Calculated properties

* Na3BN2 [P21/c], B_i[0] defect, 24-atom simulation cell: DFT (PBE) total spin moment per cell 1 Bohr magnetons, largest local spin magnetic moment μ_spin 0.150 Bohr magnetons
* HfZr2Sn3Se12, sheet: SevenNet-0 (machine-learned potential) formation energy from the elements -0.87 eV per atom
* Na2AgSn [P63/mmc], (10-10) surface, 8.4 Å film: WC computed bandgap energy 0.00 eV
* half-Heusler NiLuSb [F-43m], V_Ni[0] defect, 24-atom simulation cell: r2SCAN meta-GGA mean outward NN displacement Δr around the defect -0.034 Å, maximum displacement of a host atom from its unrelaxed position 0.128 Å
* wurtzite gallium phosphide [P63mc], (11-20) facet, 5.8 Å thick layer: DFT (PBEsol) CBM depth below vacuum 4.60 eV; vs experiment: GaP (F-43m): electron affinity 3.7 eV
* A-type lutetium oxide, (0001) facet, 17.3 Å thick layer: r2SCAN meta-GGA (remark: doubtful: it includes the strain energy of another functional's geometry) specific surface energy 1.00 J/m2
* zircon-type bismuth vanadate, (110) facet, 5.2 Å thick layer: r2SCAN meta-GGA mean nearest-neighbor separation 1.797 Å, separation of the film's two opposite outermost atomic planes 4.432 Å, minimum distance between any two atoms 1.653 Å
* AlBN2 [P3m1], (11-20) surface, 7.1 Å film: TPSS (remark: doubtful: it includes the strain energy of another functional's geometry) specific surface energy 1.07 J/m2
* SnAlSrH [P3m1]: r2SCAN meta-GGA a-axis length 4.494 Å, lattice parameter c 5.117 Å
* Ga3AsSb2 [I-4m2], (100) facet, 10.6 Å thick layer: DFT (PBEsol) CBM depth below vacuum 4.15 eV
* HfSTe [P3m1]: PBE+D3(BJ) DOS within ~0.4 eV of EF 0.214 states/eV per atom
* m-hafnium oxide, (010) facet, 5.2 Å thick layer: DFT (PBEsol) mean nearest-neighbor separation 1.963 Å, separation of the film's two opposite outermost atomic planes 4.113 Å, minimum distance between any two atoms 1.913 Å
* ordered Cd0.4Hg0.6Se0.2Te0.8 [Imm2], (100) facet, 6.8 Å thick layer: DFT (PBEsol) ionization energy 5.09 eV
* NiCoSi4 [R-3m], (11-20) facet, 3.8 Å thick layer: DFT (PBE) (remark: doubtful) DOS within ~0.2 eV of EF 0.505 states/eV per atom
* Al6As2PSb3 [Cm]: r2SCAN+rVV10 (remark: doubtful: it includes the strain energy of another functional's geometry) formation energy from the elements -0.37 eV per atom
* Ta2ScYO8 [P2], V_Ta[0] defect (site 1 of 2), 24-atom simulation cell: DFT (PBEsol) total spin moment per cell 5 Bohr magnetons, largest local spin magnetic moment μ_spin 0.662 Bohr magnetons